First-principles data

Calculations on the band of the bend of CH bonded to two C and Ir (the highest in wavenumber of 5 such; 3 modes per cell) at the reacting site after the step O-H* + Ir(MeCp)(chd) → O-Ir(chd)* + MeCpH (chd = 1,3-cyclohexadiene) on α-cristobalite SiO2(101) slab bearing 4.9 single silanols (≡Si-OH) per square nanometer of surface (1.6 nm² cell) with rev-vdW-DF2 (remark: such values missed their lab check in r2SCAN+rVV10; the product may have lower forms) yield an intensity-weighted average harmonic wavenumber of 1084 cm⁻¹.
With LAK on r2SCAN geometries, we obtain for a Ga atom (neighbours O at 1.81, 1.87, 1.90 and 1.97 Å; H at 1.78 Å; nearest metal Ga at 2.66 Å; 1.78 Å from the defect) at an O vacancy holding one H (charge 0; as H on metal; the missing O was bonded to 3 Ga; nearest metals Ga at 1.6 Å, Ga at 1.7 Å, Ga at 2.3 Å, Ga at 3.3 Å and Ga at 3.4 Å) in amorphous Ga-Zn oxide (Ga:Zn = 5:1) (remark: not checked against measurements; a learned potential made the glass; the isotropic part lacks core polarization; this form is never the stable one in HSE06) an isotropic component of the ⁶⁹Ga hyperfine coupling tensor of 247 MHz, a ⁶⁹Ga hyperfine tensor eigenvalue closest to zero of 221 MHz, a principal ⁶⁹Ga HFCC (middle in magnitude) of 224 MHz and a ⁶⁹Ga hyperfine principal value (largest in magnitude) of 296 MHz.
With HSE, we obtain for In on Si's site next to interstitial O in diamond cubic Si in Fd-3m (net spin 1 μB at charge 0 and 0 μB at charge -1) (remark: the pair isn't bound at some charges; from an extrapolated curve; such values missed their lab check) a lattice relaxation energy in charge state 0, starting from the relaxed structure of charge state -1 of 0.29 eV.
Calculations on the surface reaction SiHCl3* → SiHCl2* + Cl* on silicon-terminated NiSi2(111) precovered with 1.7 PF3/nm² (1.15 nm² cell) with rev-vdW-DF2 (remark: this method missed its lab check on clean surfaces' barriers; DFT didn't follow the whole path) yield an energy barrier for the surface reaction from the adsorbed initial state of 0.46 eV and a transition-state energy referenced to the vapor-phase reactant of 0.02 eV.
Calculations on Ru(PF3)5* → Ru(PF3)4* + PF3* on Ru(0001) precovered with 5.0 O atoms/nm² (1.59 nm² cell) with harmonic transition-state theory on RPBE//rev-vdW-DF2 (remark: the barrier may be too high, as the path starts above the reactants' lowest state; may be too fast, as any rise to the separated fragments isn't counted; further bonds break past the saddle; the reactant is unbound in this method, so this means little) yield a log10 of the forward rate constant in s⁻¹ at 200 °C of -21.6, a log10 of the forward rate constant in s⁻¹ at 300 °C of -15.7 and a log10 of the forward rate constant in s⁻¹ at 400 °C of -11.5.
Calculations on the reaction Hf-O + HBr → Hf-Br + H-O of one molecule with one Hf-O bond in amorphous HfSiO4 network (at one 2.11 Å bond picked as typical, with the attacked Hf bonded to 6 O, and the leaving O to 1 Si and 2 Hf at angles of 92° and 135° to the bond) with r2SCAN+rVV10 (remark: barely checked against measurements; a learned potential made the glass; probably about 0.2 eV too low, to judge by coupled cluster on molecules; the search is unsure in glasses with a metal; next to no barrier is left with zero-point energy; the attacked bond doesn't fully break) yield a reaction barrier measured from the molecule's most stable state beside the bond of 0.04 eV.
Calculations on an ordered monolayer of the phosphonic acid C7H9O3P (R-PO(OH)2 → RPO3H* + H*, R = benzyl, H* on a surface anion) on clean AlN(10-10) surface with rev-vdW-DF2 (remark: this kind of calculation missed its lab check; at one density or more, protons moved, so the layer isn't quite the equation's product; at one density or more, the molecules pull a cation off the surface, and may etch it) yield an energetically most favorable coverage on a per-molecule basis (out of 2.59, 3.24 and 4.32) of 2.59 molecules/nm².
With rev-vdW-DF2, we obtain for an ordered monolayer of the amine C6H7N (R-NH2 → RNH2*, R = phenyl) on bare θ-TaN(0001), ending in Ta (3.36 molecules per nm², 1 per cell) (remark: this kind of calculation missed its lab check; such changes were mostly too negative; a ring has leant over, and binds through its carbons) an overlayer-induced change in work function ΔW of -2.58 eV.
Calculations on CoSi2 in Fm-3m (fluorite-type structure, in shear on (111) along [11-2], other stresses relaxed) with GGA-PBEsol (remark: not checked against measurements; in r2SCAN an instability sets in before the peak) yield an engineering shear strain at peak shear stress of 31.5 %.
With BEEF-vdW on rev-vdW-DF2 geometries, we obtain for an ordered monolayer of the carboxylic acid C12H22O2 (R-COOH → RCOO* + ½ H2, R = undec-10-enyl) on bare Rh(111) (4.6 molecules per nm², 2 per cell) (remark: this kind of calculation missed its lab check; such changes were mostly too negative) an overlayer-induced change in work function ΔW of -1.09 eV.
Calculations on a surface O atom (bonded to 2 Hf, and to Si of the adsorbate; level with the adsorbate-free surface's top heavy atom) beside reacted SiH3(NiPr2) (split into C6H16NSi (on Hf and O) and H (on Hf)) on bare monoclinic HfO2(001) (coverage 0.95 per nm²) with PBEsol ΔSCF on r2SCAN+rVV10 geometries (remark: its lab check passed, but had no case like this; the surface is metastable, as it has a lower form; other products may be lower) yield an EB(O 1s) (adsorbate-free surface E_vac = 0, calibrated to one experimental line) of 537.16 eV and an EB(O 1s) − EB(substrate O 1s) of 0.97 eV.
With harmonic transition-state theory on RPBE//rev-vdW-DF2, we obtain for SiH4* → SiH3* + H* on a RuSi(110) slab (CsCl type, Ru/Si-terminated) with a preadsorbed O coverage of 13.4 nm⁻² (0.97 nm² cell) (remark: the surface itself rearranges; the layer rearranges into a lower form than its reference; it may split as it lands; the layer has a lower arrangement that the search missed; counts from the reactant's rearranged layer; the top may be too high, as its layer is in a higher form than the reactant's; may include a further rebuilding of the surface; DFT didn't follow the whole path; an earlier saddle may be higher; the reactant is unbound in this method, so this means little) a log10 of the forward rate constant in s⁻¹ at 200 °C of 0.5, a log10 of the forward rate constant in s⁻¹ at 300 °C of 2.3 and a log10 of the forward rate constant in s⁻¹ at 400 °C of 3.5.
Calculations on a C atom (in C2H6N; bonded to 3 H and N; one of 2 alike) of the adsorbed product of the step SiMe3(NMe2) → SiMe3* + NMe2* on pristine copper (110) substrate (coverage 0.93 per nm²) with RPBE ΔSCF on r2SCAN+rVV10 geometries (remark: its lab check passed, but had no case like this; the product may have lower forms) yield a C 1s binding energy (referenced to the Fermi level, calibrated to one measured line) of 284.91 eV.
Calculations on an O atom (neighbours Ga at 1.85 Å (which has 4 O), Ga at 1.86 Å (4 O), Ga at 1.98 Å (4 O)) in amorphous GaZnO_x (Ga/Zn = 2/1) (defect-free, quenched sample 7, 1 eV broadening, energy scale calibrated to ZnO's measured peak) with r2SCAN with a full core hole (remark: not checked against measurements; a learned potential made the glass) yield an O K-edge absorption intensity at the top of peak 1 of 3 (as a cross section) of 1.19 Mb, an O K-edge XANES peak height (absolute cross section, 2nd of 3 peaks) of 0.99 Mb and a photoabsorption cross-section σ at the 3rd of 3 O K-edge peaks of 0.33 Mb.
Calculations on tetragonal-phase Hf0.5Zr0.5O2 (P42/nmc) with substitutional nitrogen on 3.12% of the anion sublattice and 1.56% of oxygen sites left empty as compensating vacancies (clamped to the polar phase's (111) plane at +2% biaxial strain, in its own lowest orientation, one quasi-random Hf16Zr16O61N2 cell) with HSE06 on r2SCAN+rVV10 geometries (remark: not checked against measurements; the tetragonal cell is distorted, and is tetragonal only on average) yield an offset of the highest occupied level from that of the polar Pca2_1 film, aligned at the anions of 0.01 eV and an anion-aligned conduction band edge, with the polar Pca21 film's conduction band edge as zero of 0.58 eV.
Calculations on a Ga atom (bonded to 5 O at 1.85 to 2.20 Å; 3.3 Å from the defect's centre; 4.1 Å into the amorphous InGaZnO4 from the interface) at interstitial H (charge +1; 6.8 Å into the amorphous InGaZnO4 from the interface) in a stack of amorphous HfO2 on amorphous InGaZnO4 with r2SCAN ΔSCF on HSE06 geometries (remark: atoms' shifts narrowly missed their lab check; one small model of the interface) yield a Ga 2p core-level shift (CLS) referenced to the same atom in the defect-free cell of 0.50 eV.
With LAK on r2SCAN geometries, we obtain for an O atom (bonded to 3 In and 1 Zn; 2.88 Å from the defect) at an O vacancy holding one H (charge +1; as H on metal; the missing O was bonded to 2 In and 2 Zn; nearest metals Zn at 2.2 Å, Zn at 2.3 Å, In at 2.3 Å, In at 2.6 Å and In at 3.0 Å) in amorphous InZnO_x (In/Zn = 2/1) (remark: such values missed their lab check; a learned potential made the glass) a ¹⁷O quadrupolar coupling constant C_Q of -3.46 MHz.
Calculations on a Mo dopant on an Al site (MoAl) in Ru2Al3 in I4/mmm, No. 139 (the lowest of the inequivalent sites, rich limits set by the pure elements or spontaneous vacancies, ignoring other compounds) with PBEsol on r2SCAN geometries (remark: not checked against measurements) yield a solution energy of Mo under Ru-rich conditions, relative to bulk Mo of 0.05 eV and a solution energy of Mo under Al-rich conditions, relative to bulk Mo of 1.17 eV.
With r²SCAN, we obtain for an O atom (bonded to 1 In and 2 Ga; to 3 Ga without the defect; 1.67 Å from the defect) at interstitial H (charge -1; as a hydroxyl; nearest metals In at 2.6 Å, In at 2.6 Å, Ga at 2.7 Å, Ga at 2.8 Å and Ga at 3.0 Å) in non-crystalline In–Ga–Zn oxide with [In]:[Ga]:[Zn] = 1:2:1 (remark: not checked against measurements; a learned potential made the glass; metals trap two of the electrons, and in HSE06 such forms are almost never as stable as charge +1; includes a lasting rearrangement of the glass; without the cell's charged background, about 0.2 eV higher per unit of positive charge; with the core hole its sign may differ) an initial-state chemical shift of the O 1s binding energy from its mean in the defect-free film of 0.06 eV and an initial-state ΔBE(O 1s) vs. the same atom without the defect of 0.76 eV.
Calculations on a reaction intermediate of Ru(CO)3 + GeH4 → RuH(GeH3)(CO)3 (oxidative addition, gas phase) (singlet, with both the old and the new bonds) with r2SCAN-D4//ωB97X-D3(BJ) (ωB97X-V for some structures) (remark: not checked against measurements) yield a H − H(separated reactants) at 298 K of -119.7 kJ/mol.
Calculations on the ligand transfer F* + SiBr(CH3)3 → Br* + SiF(CH3)3, which hands Br to a top Zn atom (originally bonded to 4 F and 1 O) on F-terminated wurtzite ZnO(10-10) with 11.9 F/nm² (1.34 nm² cell) with ωB97M-V//r2SCAN+rVV10 (remark: not checked against measurements; the surface is metastable, as it has a lower form) yield an adsorption energy before reaction (negative if bound) of -0.72 eV, an energy change of reaction, separated reactants to products after desorption of -1.11 eV, a reaction energy from the separated reactants to the adsorbed products, before desorption of -1.32 eV and a desorption energy of the volatile product of 0.21 eV.
With r²SCAN, we obtain for the V_N–C complex in MoN in Pnma, No. 62 (C next to 6 Mo) (remark: rough, from a coarse k-mesh) a trace of the relaxation volume tensor of 1.2 Å³.
With r2SCAN ΔSCF, we obtain for the vacancy–N complex (VO–NO) in romarchite (SnO) (charge -1, atom: N with 4 Sn at 2.15 to 2.20 Å and 3 O at 2.77 to 2.78 Å, part of the defect) (remark: such values missed their lab check) a N 1s binding energy minus that of nitrogen substituting for oxygen in charge state -1 of 0.12 eV, an initial-state term of ΔEB(N 1s) (reference: N on the O site, defect charge -1) of 0.24 eV and a final-state contribution to the N 1s core-level shift relative to N on the O site in charge state -1 of -0.12 eV.
Calculations on the etch step (*Ge)(*Si)GeCl2 + Cl(g) → (*Ge)GeCl3 + *Si• (Cl• breaking the Ge-Si back bond, from the Ge side; once the site has reacted with 1 Cl2) on Si0.5Ge0.5(100)-(2×1) surface, each dimer atom capped by one Cl (at a site where one Ge atom starts bonded to Cl at 2.18, Cl at 2.27, Si at 2.44, Ge at 2.53 Å, 1.22 nm² cell) with transition-state theory on HSE06-D3(BJ)//r2SCAN+rVV10 with a CCSD(T) cluster correction (remark: this method missed its lab check on barriers; includes the strain of a crowded layer; one random arrangement of the alloy; semilocal DFT tends to lower or remove radicals' barriers; the path was followed in a higher electronic state; the saddle may be that of another motion) yield a log10 of the rate coefficient in s⁻¹ for crossing the activation barrier from the adsorbed state, 25 °C of 10.3.